{"formula": "Ga2SeS", "case": "two-dimensional crystal", "xc": "HSE", "EA [eV]": 3.58}
{"formula": "AlOCl (aluminum chloride oxide)", "sg": "Pmmn, no. 59", "case": "two-dimensional crystal, 3-layer", "xc": "PBE+D3(BJ)", "EA [eV]": 2.11}
{"formula": "Cd2ZnS2Se (0 1 0) surface", "sg": "Imm2, no. 44", "case": "film thickness 6.1 Å", "xc": "GGA-PBEsol", "EA [eV]": 3.91}
{"formula": "RbBr", "case": "(001) film, about 10 Å thick, with Cs for the outermost Rb", "xc": "vdW-DF-C09", "EA [eV]": 0.37}
{"formula": "MgZnO2", "sg": "R3m", "case": "(11-20) surface, 4.9 Å film", "xc": "LDA", "EA [eV]": 3.93}
{"formula": "Sn2Ge6S3Se5", "sg": "Pm, no. 6", "case": "two-dimensional crystal, 2-layer", "xc": "HSE06@PBE", "remark": "doubtful: the reference from which the result counts may be unsound", "EA [eV]": 3.49}
{"formula": "Al2SSe", "case": "two-dimensional crystal", "xc": "PBEsol+D3(BJ)", "remark": "doubtful", "EA [eV]": 4.31}
{"formula": "InGa3Se4", "sg": "Cm, no. 8", "case": "two-dimensional crystal, 1 layer thick", "xc": "LDA", "remark": "doubtful", "EA [eV]": 4.25}
{"formula": "6R-plumbous iodide", "case": "two-dimensional crystal, 3-layer", "xc": "PBE+D3(BJ)", "EA [eV]": 3.81}
{"formula": "InGaSSe", "sg": "R3m, no. 160", "case": "two-dimensional crystal, 1 layer thick", "xc": "rev-vdW-DF2", "remark": "doubtful", "EA [eV]": 4.32}
{"formula": "In2AsSb (11-20) surface", "sg": "P3m1, no. 156", "case": "film thickness 8.9 Å", "xc": "HSE", "EA [eV]": 3.67}
{"formula": "CdHgS2 (11-20) surface", "sg": "P3m1, no. 156", "case": "film thickness 8.3 Å", "xc": "HSE06@PBE", "EA [eV]": 4.30}
{"formula": "CdCl2 (cadmium dichloride)", "sg": "R-3m, no. 166", "case": "two-dimensional crystal, 1 layer thick", "xc": "HSE", "EA [eV]": 3.49}
{"formula": "HfO2 (hafnium(IV) oxide)", "sg": "P2_12_12, no. 18", "case": "(0 1 0) face, film thickness 10.3 Å", "experiment": "HfO2 (phase not stated): electron affinity 2.7 eV", "xc": "LDA", "EA [eV]": 2.09}
{"formula": "HfZrO4 (hafnium zirconate)", "sg": "P2_1/m, no. 11", "case": "(0 1 0) face, film thickness 3.6 Å", "xc": "GGA-PBE", "EA [eV]": 2.48}
{"formula": "hexagonal H2CdO2", "case": "two-dimensional crystal, 2-layer", "xc": "LDA", "EA [eV]": 2.38}